Simulation summary

formula, space group, method, remark, ω_max(Γ) [cm^-1]
silver(I) metaphosphate, P2_1/c, r2SCAN+rVV10, without LO-TO splitting, 1240
NaBe4P3, P-3m1, r2SCAN+rVV10, without LO-TO splitting, 708